Calculated properties

[RPBE on r2SCAN geometries] trimolybdenum silicide in Pm3̄n, Nb in solid solution, chemical-potential range limited by precipitation of the pure elements or by vacancies forming spontaneously, without other compounds as competing phases (remark: not checked against measurements): equilibrium activation energy of diffusion as an interstitial, from its most stable site (Mo-rich) = 8.72 eV, equilibrium activation energy of diffusion as an interstitial, from its most stable site (Si-rich) = 9.13 eV
[PBEsol on r2SCAN geometries] hafnium(III) nitride in Fm3̄m, Os in solid solution, chemical-potential range limited by precipitation of the pure elements or by vacancies forming spontaneously, without other compounds as competing phases (remark: not checked against measurements): equilibrium activation energy of diffusion as an interstitial, from its most stable site (Hf-rich) = 6.04 eV, equilibrium activation energy of diffusion as an interstitial, from its most stable site (N-rich) = 7.58 eV
[DFT (r2SCAN)] tantalum(III) nitride in P6̄2m, Ir in solid solution, chemical-potential range limited by precipitation of the pure elements or by vacancies forming spontaneously, without other compounds as competing phases (remark: not checked against measurements; may not be converged with the cell's size; this route is in doubt): equilibrium activation energy of diffusion as an interstitial, from its most stable site (Ta-rich) = 7.05 eV, equilibrium activation energy of diffusion as an interstitial, from its most stable site (N-rich) = 9.74 eV
[RPBE on r2SCAN geometries] IrO2 in P42/mnm, dissolved Be, rich limits set by the pure elements or spontaneous vacancies, ignoring other compounds (remark: not checked against measurements): equilibrium activation energy of diffusion as an interstitial, from its most stable site (Ir-rich) = 1.86 eV, equilibrium activation energy of diffusion as an interstitial, from its most stable site (O-rich) = 3.68 eV
[PBEsol on r2SCAN geometries] elemental tantalum in P4₂/mnm, Rh in solid solution (remark: the same calculation in r2SCAN missed its lab check): equilibrium activation energy of diffusion as an interstitial, from its most stable site = 4.45 eV
[PBEsol on r2SCAN geometries] niobium disilicide in P6₂22, Ni in solid solution, chemical-potential range limited by precipitation of the pure elements or by vacancies forming spontaneously, without other compounds as competing phases (remark: not checked against measurements): equilibrium activation energy of diffusion as an interstitial, from its most stable site (Nb-rich) = 2.99 eV, equilibrium activation energy of diffusion as an interstitial, from its most stable site (Si-rich) = 2.74 eV
[DFT (r2SCAN)] molybdenum monophosphide in P6̄m2, Pt in solid solution, chemical-potential range limited by precipitation of the pure elements or by vacancies forming spontaneously, without other compounds as competing phases (remark: not checked against measurements): equilibrium activation energy of diffusion as an interstitial, from its most stable site (Mo-rich) = 5.79 eV, equilibrium activation energy of diffusion as an interstitial, from its most stable site (P-rich) = 6.77 eV
[DFT (r2SCAN)] ZrC in Fm-3m, dissolved Fe, rich limits set by the pure elements or spontaneous vacancies, ignoring other compounds (remark: not checked against measurements): equilibrium activation energy of diffusion as an interstitial, from its most stable site (Zr-rich) = 2.40 eV, equilibrium activation energy of diffusion as an interstitial, from its most stable site (C-rich) = 3.51 eV
[DFT (r2SCAN)] Ta₄N₅ in I4/m, In in solid solution, chemical-potential range limited by precipitation of the pure elements or by vacancies forming spontaneously, without other compounds as competing phases (remark: not checked against measurements; this route is in doubt): equilibrium activation energy of diffusion as an interstitial, from its most stable site (Ta-rich) = 4.95 eV, equilibrium activation energy of diffusion as an interstitial, from its most stable site (N-rich) = 6.61 eV
[DFT (r2SCAN)] zirconium boride in P6/mmm, Mg in solid solution, chemical-potential range limited by precipitation of the pure elements or by vacancies forming spontaneously, without other compounds as competing phases (remark: not checked against measurements; may not be converged with the cell's size; this route is in doubt): equilibrium activation energy of diffusion as an interstitial, from its most stable site (Zr-rich) = 9.96 eV, equilibrium activation energy of diffusion as an interstitial, from its most stable site (B-rich) = 13.16 eV
[PBEsol on r2SCAN geometries] tungsten monocarbide in P6̄m2, Ge in solid solution, chemical-potential range limited by precipitation of the pure elements or by vacancies forming spontaneously, without other compounds as competing phases (remark: not checked against measurements): equilibrium activation energy of diffusion as an interstitial, from its most stable site (W-rich) = 6.03 eV, equilibrium activation energy of diffusion as an interstitial, from its most stable site (C-rich) = 5.54 eV
[PBEsol on r2SCAN geometries] wolfram in Pm3̄n, Zn in solid solution (remark: the same calculation in r2SCAN missed its lab check): equilibrium activation energy of diffusion as an interstitial, from its most stable site = 6.01 eV
[RPBE on r2SCAN geometries] tantalum disilicide in P6₂22, Ir in solid solution, chemical-potential range limited by precipitation of the pure elements or by vacancies forming spontaneously, without other compounds as competing phases (remark: not checked against measurements): equilibrium activation energy of diffusion as an interstitial, from its most stable site (Ta-rich) = 4.25 eV, equilibrium activation energy of diffusion as an interstitial, from its most stable site (Si-rich) = 4.44 eV
[optB86b-vdW on r2SCAN geometries] tantalum heminitride in P3̄1m, Os in solid solution, chemical-potential range limited by precipitation of the pure elements or by vacancies forming spontaneously, without other compounds as competing phases (remark: not checked against measurements): equilibrium activation energy of diffusion as an interstitial, from its most stable site (Ta-rich) = 5.41 eV, equilibrium activation energy of diffusion as an interstitial, from its most stable site (N-rich) = 6.96 eV
[RPBE on r2SCAN geometries] titanium monosilicide in Pnma, Mg in solid solution, chemical-potential range limited by precipitation of the pure elements or by vacancies forming spontaneously, without other compounds as competing phases (remark: not checked against measurements): equilibrium activation energy of diffusion as an interstitial, from its most stable site (Ti-rich) = 5.94 eV, equilibrium activation energy of diffusion as an interstitial, from its most stable site (Si-rich) = 6.22 eV